* carbon substituted for oxygen near the interface of amorphous Al2O3 with the (001) face of bixbyite In2O3, 2.5 Å into the bixbyite In2O3 from interface 1: TASK (remark: one site in one model; shallow levels aren't counted; the defect moves or rebonds away from this site; includes a wider rearrangement of the stack) energetically favoured defect charge with the Fermi level at the VB edge of bixbyite-type In2O3 6 e, thermodynamically stable charge state q at EF = Ec of bixbyite In2O3 2 e